DFT results

When Cd3HgS2Te2 (#25) is calculated with LMBJ, the electron effective mass is 0.16 electron masses.
We ran DFT (PBEsol) on AlAs3Ga3N (#156) and found that its volume is 20 Å³ per atom.
When Ag3Cl5 (#12) ([010] axis strained uniaxially by +3%) is calculated with vdW-DF2, the calculated band gap is 0.0 eV.
When Bi3NbO7 (#20) ((010) biaxial strain, ε = +0.8%) is calculated with DFT (r2SCAN), the energy relative to the unstrained cell is 1.140 meV/atom and the mean in-plane stress, positive in tension is 1.724 GPa.
We ran SevenNet-0 (machine-learned potential) on MgMnRu2 (#166) ((0001) biaxial strain, ε = +1.5%) and found that its energy relative to the unstrained cell is 2.608 meV/atom and its mean in-plane stress, positive in tension is 2.225 GPa.
When Cu5Pt (#10) is calculated with hybrid DFT (HSE06), the formation energy is -0.1 eV per atom.
We ran r²SCAN+SOC on C4H7I2NTe2 (#9) ([001] axis strained uniaxially by +3.6%) (remark: doubtful) and found that its electron effective mass is 1.91 electron masses.
When La7YO12 (Pm) (-1.6% biaxial strain in the (001) plane) is calculated with hybrid DFT (HSE06), the volume is 15 Å³ per atom.
We ran DSH on Li6UO6 (R-3m) (+3% biaxial strain in the (0001) plane) and found that its calculated smallest direct gap is 6.464 eV.
We ran HSEsol on Ga2MgTe4 (#111) and found that its calculated smallest direct gap is 1.345 eV and its median energy of the optical transitions is 4.904 eV.
We ran r²SCAN+rVV10 on Ta5WCo4 (P4/mmm) (at 3 GPa) and found that its density of states within about 0.2 eV of the Fermi level is 1.016 states/eV per atom.
When LiTlTiF6 (P312) (+3% biaxial strain in the (0001) plane, other dimensions held) is calculated with DD-r²SCANH, the calculated band gap is 7.7 eV.
When GeNi6Ru2Si3 (#6) ((100) biaxial strain, ε = -1%) is calculated with DFT (PBEsol), the calculated band gap is 0.0 eV.
We ran PBEsol+DMFT on BaCaCu4O6 (Pmm2) and found that its largest lasting moment of a d shell in the paramagnet is 0.350 μB, its largest instantaneous moment of a d shell is 0.917 μB and its mass enhancement of the quasiparticles is 1.909.
When AlIn2Mn5 (#139) is calculated with DFT (PBEsol) (remark: without LO-TO splitting), the highest zone-center phonon is 368 cm⁻¹.
When half-Heusler GeNiTi (#216) is calculated with HSEsol (remark: without LO-TO splitting), the highest zone-center phonon is 299 cm⁻¹.